{"formula": "atomic fluorine adsorbed on suspended monolayer 2H-WS2 subjected to 4% equibiaxial tension", "xc": "DFT-HSE06", "remark": "such sites, shapes and spins missed their lab check", "vertical height of F above the outermost atomic layer of the monolayer, charge state 0 [Å]": 1.66, "atomic charge of F by Bader partitioning, total charge 0 [e]": -0.55, "net magnetic moment from spin at q = -1 [μ_B]": 0.0, "nearest-neighbor distance of the F atom (to S) in the -1 charge state [Å]": 2.47, "vertical height of F above the outermost atomic layer of the monolayer, charge state -1 [Å]": 1.62, "atomic charge of F by Bader partitioning, total charge -1 [e]": -0.77}